Calculated properties

compound; case; functional; remark; IAO-derived net atomic charge q(O) in the ground state [e]
a-HfO2 on a-SiO2; "O atom (bonded to 1 O at 1.45 Å and 2 Hf at 2.21 to 2.24 Å; 2.8 Å from the defect's centre; 3.0 Å into the amorphous HfO2 from the interface) at interstitial O (charge +2; 1.8 Å into the amorphous HfO2 from the interface) in a stack"; HSE06; "one small model of the interface; includes a wider rearrangement of the stack; atoms move off their sites"; -0.41